Calculated properties

When triclinic BaPt6B3 [P1, triclinic] is calculated with DFT (r2SCAN), the plasma energy ħω_p is 3.11 eV, the rms band velocity at the Fermi level is 4.73 ×10⁵ m/s, the bulk resistivity × electron mean free path is 25.9 ×10⁻¹⁶ Ω m², the min. plasma freq. is 2.38 eV, the largest intraband plasma frequency is 3.95 eV and the resistivity × MFP along the best axis is 16.5 ×10⁻¹⁶ Ω m².